Computed values

Within v2-sregTM, Sc2TaNbGe2(001) surface (P-4m2) (14.7 Å film) is found to have a density of electronic states g(E) within roughly 0.2 eV on either side of the Fermi level of 0.866 states/eV per atom.